Calculated properties

| crystal | system | theory | remark | result |
|---|---|---|---|---|
| amorphous Si<sub>3</sub>N<sub>4</sub>, surface groups: 4.3 NH<sub>2</sub>/nm² + 4.3 NH/nm² | reaction N-H* + HfCp(OMe)3 → N-Hf(C5H5)(OMe)2* + MeOH (HfCp(OMe)3 = (cyclopentadienyl)trimethoxohafnium), lateral cell area 1.16 nm², under 10 Pa of gas | transition-state theory on ωB97M-V//r2SCAN+rVV10 | r2SCAN+rVV10 missed its lab check on sticking probabilities; its edge-sharing tetrahedra may be unusually reactive; one patch of a glass that a learned potential made; the slab has a lower form | activation energy for reaction out of the adsorbed state from the Arrhenius equation at 250 °C 0.74 eV; log10 of the surface reaction rate constant relative to the adsorbed state, k in s⁻¹, T = 250 °C 6.1; log10 of the rate constant of the reverse reaction in s⁻¹ at 250 °C 12.5; decadic logarithm of the reaction probability per incident molecule at 250 °C -3.7 |
| methyl-functionalized amorphous SiO<sub>2</sub> (model of SiOCH) with 2.8 Si-CH<sub>3</sub>/nm² and 1.4 OH/nm² | reaction O-H* + BuCN → O-(BuCN·H)* (BuCN = pentanenitrile), lateral cell area 1.45 nm², under 10 Pa of gas | transition-state theory on optB88-vdW//r2SCAN+rVV10 | r2SCAN+rVV10 missed its lab check on sticking probabilities; one patch of a glass that a learned potential made; the slab may have a lower form | activation energy for reaction out of the adsorbed state from the Arrhenius equation at 250 °C 1.97 eV; log10 of the surface reaction rate constant relative to the adsorbed state, k in s⁻¹, T = 250 °C -6.6; log10 of the rate constant of the reverse reaction in s⁻¹ at 250 °C -2.0; log10 of the site-normalised forward rate (s⁻¹) at 250 °C, reverse step neglected -10.1 |
| a-HfO<sub>2</sub> with an OH site density of 6.7 sites/nm² | reaction OH* + iPrOH → OiPr* + H2O (iPrOH = isopropanol), lateral cell area 1.19 nm², under 10 Pa of gas | transition-state theory on r2SCAN+rVV10 | this method missed its lab check on sticking probabilities; one patch of a glass that a learned potential made | activation energy for reaction out of the adsorbed state from the Arrhenius equation at 250 °C 0.44 eV; log10 of the frequency factor for reaction of the adsorbed molecule in s⁻¹ at 250 °C 12.8; log10 of the surface reaction rate constant relative to the adsorbed state, k in s⁻¹, T = 250 °C 8.5; log10 of the rate constant of the reverse reaction in s⁻¹ at 250 °C 9.8; decadic logarithm of the reaction probability per incident molecule at 250 °C -0.4 |
| a-Al<sub>2</sub>O<sub>3</sub> with an OH site density of 7.2 sites/nm² | reaction [C6H6N]* + Mo(C6H6)2 → [C6H6N]Mo(C6H6)* + C6H6 at a full inhibitor layer of aniline (bound by aniline + OH* → C6H6N* + H2O; 4.5 per nm²), lateral cell area 1.11 nm², under 10 Pa of gas | transition-state theory on HSE06-D3(BJ)//r2SCAN+rVV10 | not checked against measurements; a higher saddle may lie on the way; from a constrained structure, not a true saddle; one patch of a glass that a learned potential made; the slab has a lower form; with estimated vibrations | activation energy for reaction out of the adsorbed state from the Arrhenius equation at 250 °C 5.59 eV; log10 of the surface reaction rate constant relative to the adsorbed state, k in s⁻¹, T = 250 °C -40.4; log10 of the rate constant of the reverse reaction in s⁻¹ at 250 °C -16.6 |
| bare W(110) surface | reaction Ta(NtBu)(NMe2)3 → C10H26N4Ta* + H* (by C-H scission; Ta(NtBu)(NMe2)3 = (tert-butylimido)tris(dimethylamido)tantalum) at a full inhibitor layer of butanethiol (bound by BuSH → C4H9* + S* + ½ H2; 2.7 per nm²), less one molecule per cell,, lateral cell area 1.48 nm², under 10 Pa of gas | transition-state theory on rev-vdW-DF2//r2SCAN+rVV10 | not checked against measurements; an unconfirmed saddle; the inhibitors move aside, over an unknown barrier; with estimated vibrations | activation energy for reaction out of the adsorbed state from the Arrhenius equation at 250 °C 0.66 eV; log10 of the surface reaction rate constant relative to the adsorbed state, k in s⁻¹, T = 250 °C 6.7; log10 of the rate constant of the reverse reaction in s⁻¹ at 250 °C -0.6; decadic logarithm of the reaction probability per incident molecule at 250 °C -9.2 |
| bare Ru(0001) | reaction Ru(chd)(CO)3 → Ru(chd)(CO)2* + CO* (Ru(chd)(CO)3 = tricarbonyl(1,3-cyclohexadiene)ruthenium) at a full inhibitor layer of bis(dimethylamino)dimethylsilane (bound by SiMe2(NMe2)2 → SiC6H17N2* + ½ H2; 1.9 per nm²), 1.57 nm² cell, gas at 10 Pa | transition-state theory on r2SCAN+rVV10 | not checked against measurements; from a constrained structure, not a true saddle; the inhibitors move aside, over an unknown barrier; the rate leaves out the wait in a deeper state, so may be far too fast; the top may be a constrained point on the way into the layer; with estimated vibrations | activation energy for reaction out of the adsorbed state from the Arrhenius equation at 250 °C 0.99 eV; log10 of the frequency factor for reaction of the adsorbed molecule in s⁻¹ at 250 °C 12.1; log10 of the surface reaction rate constant relative to the adsorbed state, k in s⁻¹, T = 250 °C 2.5; log10 of the rate constant of the reverse reaction in s⁻¹ at 250 °C -19.5; decadic logarithm of the reaction probability per incident molecule at 250 °C -10.9 |